crystal; space group; system; functional; result
La2Ni2Ga; Immm; using the Y2Ni2Ga cell parameters; MVS; DOS within ~0.2 eV of E_F 0.671 states/eV per atom
Cu4Zr2Se3S3; Cm; -; hybrid DFT (HSE06); volume 20.5 Å3/atom
Hf2RhAu3; P4mm; -; MACE-MPA-0 (machine-learned potential); volume 18.1 Å3/atom
Ta4Nb4NiPd3; I4mm; -; r²SCAN+SOC; volume 16.6 Å3/atom